Q: What does r2SCAN on HSE06 geometries give for La_Zr-W_Hf in ordered Hf0.5Zr0.5O2 (Pc) (polar orthorhombic phase, Hf and Zr in alternate (001) planes, charge -3, spin 1, about C1 symmetry, nucleus: Hf with 7 O at 2.06 to 2.24 Å, 3.34 Å from the atom with the most spin)?
A: The net unpaired spin inside the atomic Voronoi polyhedron is 0.022 electrons.

Q: What does harmonic transition-state theory on r2SCAN+rVV10//rev-vdW-DF2 give for the reaction O2* → 2 O* on Rh(111) precovered with 6.0 P per nm² (1.01 nm² cell) (remark: the same calculation in rev-vdW-DF2 missed its lab check on clean surfaces' barriers; no saddle, as the path falls straight to the products; the slab's lower magnetic state isn't used; may be too fast, as any rise to the separated fragments isn't counted; a reactant or product has no intact minimum)?
A: The base-10 logarithm of the per-site reverse rate constant in s⁻¹ at 300 °C and unit coverages is -20.6.

Task: estimate the ωB97M-V/C-PCM//B3LYP-D4 result for the aqueous Zn–S oxidation reaction between Br2 and the Zn(OH)(H2O)2–SH molecular cluster model of ZnS (3 further explicit waters, etchant at 1 mol/L, multistep oxidation) (remark: this method missed its lab check; the change with temperature is unreliable; the metal has fewer neighbors than in many solids, so may react far more easily than its film; the metal may hold too few waters; ωB97M-V's barriers on metals are below measured ones).
Answer: log₁₀(k_TST/s⁻¹) per bond (80 °C, [etchant] = 1 M) 5.8

Q: What does r²SCAN give for N_C-Vac_C in diamond (carbon) (charge -2, nearly C3v symmetry, atom: the defect's N, with 3 C as neighbours)?
A: The on-site force constant along the stiffest axis (all other atoms fixed) is 45.9 eV/Å², the second-largest eigenvalue of the single-atom Hessian (all other atoms frozen) is 45.6 eV/Å² and the smallest eigenvalue of the on-site force-constant matrix with all other atoms held fixed is 22.3 eV/Å².

Task: estimate the r²SCAN result for interstitial Nb in amorphous TaB2 (relaxed from the largest voids, mean over sites) (remark: a learned potential made the glass).
Answer: net Bader charge on Nb at the saddle point of the lowest-barrier jump 1.05 e, Bader atomic volume of Nb at the saddle point of the lowest-barrier jump 12.8 Å^3, local moment on the Nb atom at the top of the lowest migration barrier 0 μ_B and d_NN(Nb) at the saddle point of the lowest-barrier hop 2.18 Å

Q: What does PBEsol give for the band of the umbrella of CH3 bonded to Al (one mode per cell) at the reacting site after the step AlHMe2 → AlMe2* + H* on clean Mo(110) surface (1.1 nm² cell) (remark: not checked against measurements; the product may have lower forms)?
A: The I_IR per cell (E ⊥ surface) is 3.7 km/mol.

Q: What does RPBE//r2SCAN+rVV10 give for the ligand transfer Cl* + Sn(acac)2 → acac* + SnCl(acac), which hands acac to a top Cu atom (originally bonded to 3 Cl) on CuCl surface with (110) orientation (1.60 nm² cell) (remark: not checked against measurements; the product has a lower form; the whole slab distorted, so it may not be the real surface)?
A: The E_rxn, isolated reactants to isolated products is 1.04 eV and the reaction energy of the product desorption step is -0.22 eV.

Task: estimate the LAK on r2SCAN geometries result for an O atom (neighbours Ga at 1.89 Å (which has 4 O), Zn at 1.91 Å (3 O), Zn at 2.09 Å (4 O), In at 2.33 Å (4 O); 3.5 Å from the defect) at an O vacancy holding one H (charge -1; as H on metal; the missing O was bonded to 3 In; nearest metals In at 1.7 Å, In at 1.8 Å, In at 2.2 Å, Zn at 3.1 Å and In at 3.2 Å) in amorphous InGaZnO4 (remark: such values missed their lab check; a learned potential made the glass; it may ionize in a larger cell; metals trap two of the electrons, and in HSE06 such forms are almost never as stable as charge +1).
Answer: C_Q (e²qQ/h) of ¹⁷O 2.81 MHz and EFG asymmetry parameter η 0.26